First-principles data

Formula, Space group, Method, Remark, Result
C12H34Gd2N2O26P4, "P-1, triclinic", r²SCAN+rVV10, -, average on-site plus induced spin moment μs per Gd 7 μB
GaGdGe2O7, "P2_1/c, monoclinic", DFT-r2SCAN, -, formation energy from the elements -2.36 eV per atom
SrAl2Cm2O7, "I4/mmm, tetragonal", DFT-r2SCAN, -, max. atomic-sphere spin moment ms 6.39 μB
C14H14CdN2O5S2, "C2/c, monoclinic", r²SCAN+rVV10, -, average QTAIM atomic volume of N 14.2 Å^3; average QTAIM atomic volume of H 5.5 Å^3; average QTAIM atomic volume of Cd 14.7 Å^3; average QTAIM atomic volume of C 9.7 Å^3; average QTAIM atomic volume of O 17.0 Å^3; average QTAIM atomic volume of S 25.5 Å^3
Co4FeIr, "P4/mmm, tetragonal", DFT-r2SCAN, -, logarithmic derivative of the magnetic moment with respect to volume 0.42; bulk modulus B 214 GPa
Lu2O6Pu, "Immm, orthorhombic", DFT-r2SCAN, -, volume 12.0 A^3/atom
BaCa2CuSr, "P4/mmm, tetragonal", DFT-r2SCAN, "metallic, and in good metals electrons carry most of the heat", electronic thermal conductivity κe at 300 K estimated using the Wiedemann-Franz law 17 W m-1 K-1; bulk-to-shear modulus ratio 1.55; speed of sound (longitudinal) 3.46 km/s; shear-wave speed cs 2.04 km/s; mean sound speed 2.26 km/s; Debye temperature θD 192 K; κ_min 0.34 W m-1 K-1
Rh4GeAs3, Pm, DFT-r2SCAN, -, L* (CIELAB colour) 77; a* (CIELAB colour) -1; color parameter b* 3; CIELAB chroma 3
ordered Hf0.5Zr1.5Ni, "P4mm, tetragonal", DFT-r2SCAN, -, average Bader charge of Hf 0.71 e; average Bader charge of Zr 0.82 e; average Bader charge of Ni -1.40 e
BiRb3S6Tm2, "C2/m, monoclinic", DFT-HSE06, 4f levels left out, calculated energy gap 3.55 eV
BaCu2Se6Te2, "P-1, triclinic", r²SCAN + SOC, -, r2SCAN band gap with spin-orbit coupling 0.13 eV
Na3PuSe6Y2, "C2/m, monoclinic", r²SCAN+rVV10, -, electron effective mass along a 8.1 mₑ; effective mass of electrons along the crystallographic b axis 19 mₑ
LaCuAgIn, F-43m, DFT-r2SCAN, -, volume 21.8 A^3/atom
AsZnZr4, "P4/mcc, tetragonal", DFT-r2SCAN, -, average QTAIM atomic volume of Zr 19.2 Å^3; average QTAIM atomic volume of Zn 20.7 Å^3; average QTAIM atomic volume of As 22.0 Å^3
Au3Ca3Pd, "C2/m, monoclinic", DFT-r2SCAN, -, Ca 3d contribution to N(EF) in states per eV per Ca atom 0.29; Pd 4d contribution to N(EF) in states per eV per Pd atom 0.12; Au 5d contribution to N(EF) in states per eV per Au atom 0.036
AuHfPd2, "P4/mmm, tetragonal", DFT-r2SCAN, -, imaginary part of the interband dielectric function at 3 eV 14; imaginary part of the interband dielectric function at 5 eV 12